According to PBEsol, the (001) surface of B27-TiB (6.8 Å film) has a density of states within about 0.2 eV of the Fermi energy of 0.806 states/eV per atom.

According to PBE, Mo2W in Fmmm has a density of states within about 0.2 eV of the Fermi energy of 0.549 states/eV per atom and an average band velocity magnitude at E_F of 7.535 10⁵ m/s.

According to revPBE, the (111) surface of face-centered cubic Ru (19.8 Å film) has a density of states within about 0.2 eV of the Fermi energy of 1.248 states/eV per atom.

According to PBE, the (11-20) surface of MoZrN2 in P-6m2 (4.5 Å film) has a density of states within about 0.2 eV of the Fermi energy of 0.598 states/eV per atom.

According to PBEsol, the (11-20) surface of Sn2AuNi in P-3m1 (10.4 Å film) has a density of states within about 0.2 eV of the Fermi energy of 0.608 states/eV per atom.

At the r2SCAN level, the (10-10) surface of Pd2Si in P-62m (16.8 Å film) shows a density of states within about 0.2 eV of the Fermi energy of 0.211 states/eV per atom.

At the WC level, a (110) film of RhPd (about 8 Å thick ({100} on the underlying cubic axes), with Pt for the outermost Pd) shows a density of states within about 0.2 eV of the Fermi energy of 1.958 states/eV per atom.

At the RPBE level, TiS2 in P-3m1 shows a density of states within about 0.2 eV of the Fermi energy of 0.173 states/eV per atom and an average band velocity magnitude at E_F of 3.294 10⁵ m/s.

At the r2SCAN level, the (101) surface of NiZr2 in I4/mcm (4.0 Å film) shows a density of states within about 0.2 eV of the Fermi energy of 1.122 states/eV per atom.

At the PBE+D3 level, a (110)-oriented slab of AuMg (about 9 Å thick, with Cd for the outermost Mg) shows a density of states within about 0.2 eV of the Fermi energy of 0.334 states/eV per atom.

According to PW91, CoB in Pnma (remark: doubtful) has a density of states within about 0.2 eV of the Fermi energy of 0.173 states/eV per atom.

According to PBE, half-Heusler BiPtLu (remark: doubtful) has a density of states within about 0.2 eV of the Fermi energy of 0.050 states/eV per atom.

According to PBEsol, a (111)-oriented slab of In3Y (about 11 Å thick) (remark: doubtful) has a density of states within about 0.2 eV of the Fermi energy of 0.527 states/eV per atom.

According to PBE, the (001) surface of FeMnO2 in I41/amd (4.5 Å film) has a density of states within about 0.2 eV of the Fermi energy of 0.507 states/eV per atom, a degree of spin polarisation around E_F of -64.89 % and a largest on-site spin moment of 4.102 Bohr magnetons.

At the PBEsol level, the (11-20) surface of PtPdTe2 in R3m (6.0 Å film) shows a density of states within about 0.2 eV of the Fermi energy of 0.521 states/eV per atom.

According to PBEsol, a (11-20)-oriented slab of MoC (about 7 Å thick, with P for the outermost C) has a density of states within about 0.2 eV of the Fermi energy of 0.565 states/eV per atom.

According to LDA, the (100) surface of CrB-type CaSi (13.5 Å film) has a density of states within about 0.2 eV of the Fermi energy of 0.525 states/eV per atom.

According to PW91, Heusler TiCo2Mn in Fm-3m has a density of states within about 0.2 eV of the Fermi energy of 0.501 states/eV per atom, an average band velocity magnitude at E_F of 2.890 10⁵ m/s, a degree of spin polarisation around E_F of 53.23 % and a largest on-site spin moment of 3.045 Bohr magnetons.

According to LDA (VWN), a (001)-oriented slab of Fe (about 9 Å thick) has a density of states within about 0.2 eV of the Fermi energy of 0.976 states/eV per atom, a degree of spin polarisation around E_F of -27.94 % and a largest on-site spin moment of 2.650 Bohr magnetons.

At the r2SCAN level, a (11-20) film of ThPb (about 9 Å thick, with Ge for the outermost Pb) shows a density of states within about 0.2 eV of the Fermi energy of 0.685 states/eV per atom.

According to LDA, TiVSi4 in F222 has a density of states within about 0.2 eV of the Fermi energy of 0.316 states/eV per atom.

According to PW91, the (10-10) surface of NiAs-type NiBi (7.1 Å film) has a density of states within about 0.2 eV of the Fermi energy of 0.925 states/eV per atom.

According to r2SCAN, the (100) surface of NbTiO4 in I-4m2 (7.8 Å film) (remark: doubtful) has a density of states within about 0.2 eV of the Fermi energy of 0.240 states/eV per atom.

At the r2SCAN+rVV10 level, the (010) surface of Ir2MoZrSi2 in Pmc21 (21.7 Å film) shows a density of states within about 0.2 eV of the Fermi energy of 0.525 states/eV per atom.